Simulation summary

At the GGA-PBEsol level, AgFe5Ni4Pt2 (space group Pmm2, #25) (applied [010]–[001] shear of +0.75%) shows a mean distance to the nearest neighbour of 2.543 Å, a shortest distance from Ni to its first shell of neighbours of 2.529 Å and a longest distance from Ni to its first shell of neighbours of 2.612 Å.

At the GGA-PBEsol level, ordered Cd0.5Hg0.5S0.5Se0.5 (space group R3m, #160) (under uniaxial strain of -1.5% in the [0001] direction, other dimensions fixed) shows a mean distance to the nearest neighbour of 2.547 Å, a shortest distance from Se to its first shell of neighbours of 2.605 Å and a longest distance from Se to its first shell of neighbours of 2.645 Å.

At the r²SCAN level, a 2D form of ordered W0.5Mo0.5STe (biaxially strained in plane by +4.8%) shows a mean distance to the nearest neighbour of 2.533 Å, a height between the outermost atoms of 3.513 Å, a shortest distance from W to its first shell of neighbours of 2.404 Å and a longest distance from W to its first shell of neighbours of 2.404 Å.

At the r2SCAN+D3(BJ) level, ordered WS0.5Se1.5 (space group C2/m, #12) (applied [010]–[100] shear of +1.5%) shows a mean distance to the nearest neighbour of 2.467 Å, a shortest distance from W to its first shell of neighbours of 2.405 Å and a longest distance from W to its first shell of neighbours of 2.535 Å.

According to GGA-PBEsol, ordered Sn0.5Si0.5O2 (space group Cmmm, #65) (applied [100]–[010] shear of +2.25%) has a mean distance to the nearest neighbour of 1.839 Å, a shortest distance from Sn to its first shell of neighbours of 2.020 Å and a longest distance from Sn to its first shell of neighbours of 2.080 Å.

At the GGA-PBE level, AlCu2Rh (space group P2/m, #10) (using the NiCu2Al cell parameters) shows a mean distance to the nearest neighbour of 2.519 Å and a mean distance from the Rh site to its 12 nearest neighbours of 2.591 Å.

At the GGA-PBE level, TiNiGeSi (space group Pmn21) (+4.5% shear strain between [001] and [100]) shows a mean distance to the nearest neighbour of 2.427 Å, a shortest distance from Si to its first shell of neighbours of 2.347 Å and a longest distance from Si to its first shell of neighbours of 2.695 Å.

According to rev-vdW-DF2, PbSe2Zn (space group R3m, #160) (using the PbCdSe2 cell parameters) has a mean distance to the nearest neighbour of 2.654 Å and a mean distance from the Zn site to its 4 nearest neighbours of 2.569 Å.

According to GGA-PBEsol, pyrochlore Ir2O7Pb2 (+2% biaxial strain in (111), no Poisson relaxation) has a mean distance to the nearest neighbour of 2.068 Å, a shortest distance from Pb to its first shell of neighbours of 2.243 Å and a longest distance from Pb to its first shell of neighbours of 2.256 Å.

At the GGA-PBEsol level, ordered Ta0.75Nb0.25Ir2 (space group P3m1, #156) (using the Ta3NbCo8 cell parameters) shows a mean distance to the nearest neighbour of 2.442 Å and a mean distance from the Ir site to its 6 nearest neighbours of 2.357 Å.

At the GGA-PBE level, ordered In0.25Ga0.75As (space group R3m, #160) (using the InGa3Sb4 cell parameters) shows a mean distance to the nearest neighbour of 2.697 Å and a mean distance from the As site to its 4 nearest neighbours of 2.739 Å.

At the PBE+D3(BJ) level, titanium disulphide (TiS2) (space group P-3m1, #164) (+3% biaxial strain in (0001), no Poisson relaxation) shows a mean distance to the nearest neighbour of 2.435 Å, a shortest distance from Ti to its first shell of neighbours of 2.435 Å and a longest distance from Ti to its first shell of neighbours of 2.435 Å.

At the GGA-PBEsol level, HfMo3N4 (space group P-3m1, #164) (applied [1-100]–[0001] shear of +2.25%) shows a mean distance to the nearest neighbour of 2.159 Å, a shortest distance from N to its first shell of neighbours of 2.143 Å and a longest distance from N to its first shell of neighbours of 2.258 Å.

At the GGA-PBEsol level, BiAsO4 (space group Cmmm) (on the lattice of BiNbO4) shows a mean distance to the nearest neighbour of 1.993 Å and a mean distance from the As site to its 6 nearest neighbours of 1.964 Å.

According to GGA-PBE, MoVC2 (space group Pmma) (+1.5% biaxial strain in the (010) plane, other dimensions held) has a mean distance to the nearest neighbour of 2.173 Å, a shortest distance from V to its first shell of neighbours of 2.159 Å and a longest distance from V to its first shell of neighbours of 2.172 Å.

At the r²SCAN level, HfZrSi2O8 (space group Pm) (on the lattice of HfZrTi2O8) shows a mean distance to the nearest neighbour of 1.739 Å and a mean distance from the Si site to its 5 nearest neighbours of 1.711 Å.

According to GGA-PBEsol, a 2D form of tungsten(IV) selenide (WSe2) (using the WS2 cell parameters) has a mean distance to the nearest neighbour of 2.504 Å, a height between the outermost atoms of 3.447 Å and a mean distance from the Se site to its 3 nearest neighbours of 2.504 Å.

According to r²SCAN, ordered AgAl0.5In0.5Te2 (space group I-4, #82) (+1.6% biaxial strain in (001), no Poisson relaxation) has a mean distance to the nearest neighbour of 2.725 Å, a shortest distance from Al to its first shell of neighbours of 2.658 Å and a longest distance from Al to its first shell of neighbours of 2.658 Å.

At the GGA-PBEsol level, AuCuPd (space group P2/m, #10) (applied [100]–[010] shear of +2.4%) shows a mean distance to the nearest neighbour of 2.584 Å, a shortest distance from Au to its first shell of neighbours of 2.672 Å and a longest distance from Au to its first shell of neighbours of 2.899 Å.

At the GGA-PBEsol level, Ni5Ge3 (space group C2/c) (+2% uniaxial strain along [001], other dimensions held) shows a mean distance to the nearest neighbour of 2.364 Å, a shortest distance from Ni to its first shell of neighbours of 2.334 Å and a longest distance from Ni to its first shell of neighbours of 2.850 Å.

According to PBE+D3(BJ), ZnGeN2 (space group P-6m2) (on the lattice of ZnSiN2) has a mean distance to the nearest neighbour of 1.811 Å and a mean distance from the Ge site to its 3 nearest neighbours of 1.811 Å.

According to r²SCAN, As3Ga2In4P3 (space group Cm, #8) (applied [001]–[010] shear of +5.4%) has a mean distance to the nearest neighbour of 2.477 Å, a shortest distance from Ga to its first shell of neighbours of 2.377 Å and a longest distance from Ga to its first shell of neighbours of 2.487 Å.

At the rev-vdW-DF2 level, S4TaW (space group P-6m2, #187) (using the WReS4 cell parameters) shows a mean distance to the nearest neighbour of 2.430 Å and a mean distance from the Ta site to its 6 nearest neighbours of 2.445 Å.

According to r²SCAN, ordered RuGe0.25Si0.75 (space group R3, #146) (under uniaxial strain of +2.4% in the [0001] direction, other dimensions fixed) has a mean distance to the nearest neighbour of 2.402 Å, a shortest distance from Si to its first shell of neighbours of 2.389 Å and a longest distance from Si to its first shell of neighbours of 3.051 Å.

At the GGA-PBEsol level, MgZn2Te3 (space group P-4m2) (+6.75% shear strain between [100] and [001]) shows a mean distance to the nearest neighbour of 2.655 Å, a shortest distance from Mg to its first shell of neighbours of 2.746 Å and a longest distance from Mg to its first shell of neighbours of 2.798 Å.

According to PBE+D3(BJ), S5Se3Sn3Ti (space group P3m1, #156) (uniaxially strained by -1.2% along [1-100]) (remark: doubtful: the cells may differ in a second way, such as a distortion that only some of them made, so their differences needn't come from the stated change) has a mean distance to the nearest neighbour of 2.559 Å.

According to GGA-PBEsol, C7Nb3Ta4 (space group R3m, #160) (+2% biaxial strain in (0001), no Poisson relaxation) has a mean distance to the nearest neighbour of 2.247 Å, a shortest distance from Ta to its first shell of neighbours of 2.239 Å and a longest distance from Ta to its first shell of neighbours of 2.256 Å.

At the GGA-PBEsol level, As2Ga3Sb (space group Imm2, #44) (+1.5% biaxial strain in (001), no Poisson relaxation) shows a mean distance to the nearest neighbour of 2.503 Å, a shortest distance from Ga to its first shell of neighbours of 2.478 Å and a longest distance from Ga to its first shell of neighbours of 2.664 Å.

According to GGA-PBE, a 2D form of ReSSe has a mean distance to the nearest neighbour of 2.450 Å, a height between the outermost atoms of 3.421 Å, a lattice constant a of 3.129 Å and a mean distance from the Re site to its 6 nearest neighbours of 2.491 Å.

At the GGA-PBE level, a 2D form of ordered Zr0.5Ti0.5PCl (biaxially strained in plane by +1%) shows a mean distance to the nearest neighbour of 2.528 Å, a height between the outermost atoms of 5.385 Å, a shortest distance from Ti to its first shell of neighbours of 2.483 Å and a longest distance from Ti to its first shell of neighbours of 2.553 Å.

At the GGA-PBEsol level, Co2OTe (space group P3m1, #156) (under uniaxial strain of +3.6% in the [11-20] direction, other dimensions fixed) shows a mean distance to the nearest neighbour of 2.018 Å, a shortest distance from O to its first shell of neighbours of 1.824 Å and a longest distance from O to its first shell of neighbours of 2.012 Å.

At the GGA-PBEsol level, CNNbTi (space group R3m, #160) (using the ZrNbCN cell parameters) shows a mean distance to the nearest neighbour of 2.230 Å and a mean distance from the Ti site to its 6 nearest neighbours of 2.241 Å.